anatase polymorph of TiO2 with 1 Y and 1 V incorporated substitutionally at Ti sites for every 8 formula units, most stable of the configurations considered, cell and ions relaxed without stress, Cm (No. 8), a ≤ b along the ideal anatase axes by DFT (PBEsol) (remark: not checked against measurements; functionals give different space groups; includes local shifts around the defects) => avg. Ti polar shift ∥ a 0.007 Å, average polar displacement of Ti along b 0.000 Å, average c-axis polar displacement of titanium atoms 0.018 Å